DFT results

We ran RPBE + transition-state theory with r2SCAN vibrations on Zr2Si in I4/mcm (0.2 at.% excess Si) (remark: the same calculation in r2SCAN missed its lab check on diffusion in compounds; a lower path may exist) and found that its Arrhenius activation energy at 300 °C of the net-transport (not tracer) diffusivity of Zr (in the basal plane) is 4.30 eV, its log10 of the net-transport (not tracer) diffusivity of Zr in cm²/s at 100 °C (in the basal plane) is -59.2, its log10 of the net-transport (not tracer) diffusivity of Zr in cm²/s at 300 °C (in the basal plane) is -39.0 and its log10 of the net-transport (not tracer) diffusivity of Zr in cm²/s at 400 °C (in the basal plane) is -33.4.

We ran RPBE + transition-state theory with r2SCAN vibrations on AlZr in Cmcm (stoichiometric crystal) (remark: the same calculation in r2SCAN missed its lab check on diffusion in compounds; a lower path may exist) and found that its Arrhenius activation energy at 300 °C of the net-transport (not tracer) diffusivity of Zr (along a) is 4.20 eV, its log10 of the net-transport (not tracer) diffusivity of Zr in cm²/s at 100 °C (along a) is -57.4, its log10 of the net-transport (not tracer) diffusivity of Zr in cm²/s at 300 °C (along a) is -37.7 and its log10 of the net-transport (not tracer) diffusivity of Zr in cm²/s at 400 °C (along a) is -32.2.